Crystal  Space group  System  Method  Remark  Result
Mg3ZnO4  P4/mmm, no. 123  oxygen-site phosphorus (site 3 of 3), 1-in-16 doping, with +1.6% equibiaxial strain parallel to (001)  r2SCAN+D4  -  computed maximum gap around the Fermi energy 1.506 eV; computed occupied-unoccupied gap 0.000 eV
Ti2Pt2GeSi  R3m, no. 160  titanium-site vanadium (10-fold site), -0.8% (0001) biaxial strain ({111} of the parent cubic lattice), 1 out of 8 replaced  GGA-PBEsol  -  total magnetization of the cell 1 Bohr magnetons; maximum local spin moment 1.177 Bohr magnetons
WGe2  I4/mmm  (100) surface, 8.4 Å film  GGA-PBEsol  doubtful: it includes the strain energy of another functional's geometry  surface energy γ 2.21 J m⁻²
Bi4S4I3Cl  Pm  -  r2SCAN+D3(BJ)  -  mean separation ⟨d⟩ between chlorine and its 2 closest neighbors 2.903 Å; mean separation ⟨d⟩ between iodine and its 2 closest neighbors 3.200 Å